Simulation summary

When intermetallic PaReCo [Imma, #74] is calculated with r²SCAN, the shear modulus is 16 GPa and the Young's modulus is 47 GPa.
When the lead lutetium oxide Pb4Lu2O7 [P2_1, #4] is calculated with r²SCAN, the shear modulus is 20 GPa and the Young's modulus is 48 GPa.
We ran r²SCAN+U+rVV10 on MnV3Cl8 [P-3m1] and found that its shear modulus is 14 GPa and its Young's modulus is 36 GPa.
When HgTe2 [P-421m] is calculated with r²SCAN+rVV10, the shear modulus is 13 GPa and the Young's modulus is 33 GPa.
When denningite-type MnO5Te2 is calculated with r²SCAN+U, the shear modulus is 28 GPa and the Young's modulus is 72 GPa.
We ran r²SCAN on the lithium calcium oxide Li4Ca3O5 [R-3m, #166] and found that its shear modulus is 77 GPa and its Young's modulus is 185 GPa.
We ran r²SCAN+rVV10 on Pd3S2Se [P4_2/mmc, #131] and found that its shear modulus is 17 GPa and its Young's modulus is 47 GPa.
When Sb2SeTe2 [P-3m1, #164] is calculated with r²SCAN+rVV10, the shear modulus is 17 GPa and the Young's modulus is 43 GPa.